Simulation summary

Crystal; Symmetry; Functional; Remark; Result
SnRaNa2Se4; I-42m, tetragonal; PBEsol; -; "Voigt–Reuss–Hill shear modulus 10.06 GPa; Hill-averaged Young's modulus 26.93 GPa; elastic stiffness coefficient c11 54.65 GPa; elastic stiffness coefficient c12 19.89 GPa; elastic stiffness coefficient c13 16.05 GPa; elastic stiffness coefficient c33 39.62 GPa"
SrMgAgSn2; I-4m2; PET-OMAD-S (machine-learned potential); -; "Voigt–Reuss–Hill shear modulus 24.35 GPa; Hill-averaged Young's modulus 62.26 GPa; elastic stiffness coefficient c11 77.30 GPa; elastic stiffness coefficient c12 23.26 GPa; elastic stiffness coefficient c13 32.97 GPa; elastic stiffness coefficient c33 93.51 GPa"
CuPdSc2; P4/mmm, tetragonal; PET-OMAD-S (machine-learned potential); -; "Voigt–Reuss–Hill shear modulus 41.34 GPa; Hill-averaged Young's modulus 109.1 GPa; elastic stiffness coefficient c11 138.2 GPa; elastic stiffness coefficient c12 81.56 GPa; elastic stiffness coefficient c13 81.92 GPa; elastic stiffness coefficient c33 140.8 GPa"
InGa2ScO6; C2/c, monoclinic; MACE-MPA-0 (machine-learned potential); -; "Voigt–Reuss–Hill shear modulus 60.09 GPa; Hill-averaged Young's modulus 157.3 GPa; highest Gamma-point phonon wavenumber of the calculated cell 684.3 cm^-1; ν (Hill average) 0.309; polycrystalline longitudinal elastic wave velocity vl 6.417 km/s; S-wave velocity of the polycrystalline material 3.376 km/s"
Al2In3P5; C2, monoclinic; MACE-MPA-0+D3(BJ) (machine-learned potential); -; "Voigt–Reuss–Hill shear modulus 37.15 GPa; Hill-averaged Young's modulus 97.81 GPa; ν (Hill average) 0.316; empirically predicted hardness HV 5.610 GPa; polycrystalline longitudinal elastic wave velocity vl 5.941 km/s; S-wave velocity of the polycrystalline material 3.080 km/s"
AlAgSeS; I2_12_12_1, orthorhombic; PET-OMat-S (machine-learned potential); doubtful: the cell is unstable against strain in DFT; "Voigt–Reuss–Hill shear modulus 19.35 GPa; Hill-averaged Young's modulus 52.13 GPa; ν (Hill average) 0.347; polycrystalline longitudinal elastic wave velocity vl 4.346 km/s; S-wave velocity of the polycrystalline material 2.104 km/s; θD from elastic constants 246.3 K"
Bi4Mg2CaBa; Imma, orthorhombic; SevenNet-0 (machine-learned potential); -; "Voigt–Reuss–Hill shear modulus 8.66 GPa; Hill-averaged Young's modulus 23.24 GPa; highest Gamma-point phonon wavenumber of the calculated cell 202.9 cm^-1; ΔH_mix relative to BaMgBi2 (P4/nmm) and CaMgBi2 (P4/nmm) 6.824 meV per atom; ν (Hill average) 0.342; polycrystalline longitudinal elastic wave velocity vl 2.337 km/s"
Ta2Rh2In; I4/mmm; PET-OMat-S (machine-learned potential); -; "Voigt–Reuss–Hill shear modulus 42.48 GPa; Hill-averaged Young's modulus 116.6 GPa; elastic stiffness coefficient c11 210.8 GPa; elastic stiffness coefficient c12 166.4 GPa; elastic stiffness coefficient c13 135.3 GPa; elastic stiffness coefficient c33 144.8 GPa"
Ta3CaBa4O12; Im-3m, cubic; MACE-MPA-0 (machine-learned potential); -; "Voigt–Reuss–Hill shear modulus 75.60 GPa; Hill-averaged Young's modulus 190.0 GPa; elastic stiffness coefficient c11 246.2 GPa; elastic stiffness coefficient c12 71.80 GPa; elastic stiffness coefficient c44 68.73 GPa; ν (Hill average) 0.256"
PtV8; I4/mmm, tetragonal; MEAM (force field); -; "Voigt–Reuss–Hill shear modulus 60.45 GPa; Hill-averaged Young's modulus 161.8 GPa; elastic stiffness coefficient c11 236.8 GPa; elastic stiffness coefficient c12 128.0 GPa; elastic stiffness coefficient c13 131.2 GPa; elastic stiffness coefficient c33 247.4 GPa"
Ga2Cu4ZrSc; P-6m2, hexagonal; PET-MAD-S 1.6 (machine-learned potential); -; "Voigt–Reuss–Hill shear modulus 56.88 GPa; Hill-averaged Young's modulus 146.4 GPa; elastic stiffness coefficient c11 197.5 GPa; elastic stiffness coefficient c12 91.10 GPa; elastic stiffness coefficient c13 69.39 GPa; elastic stiffness coefficient c33 178.4 GPa"
In9Rb2Cs; I-4m2, tetragonal; PET-MAD-S 1.6 (machine-learned potential); -; "Voigt–Reuss–Hill shear modulus 12.73 GPa; Hill-averaged Young's modulus 32.86 GPa; elastic stiffness coefficient c11 45.60 GPa; elastic stiffness coefficient c12 13.64 GPa; elastic stiffness coefficient c13 17.26 GPa; elastic stiffness coefficient c33 48.46 GPa"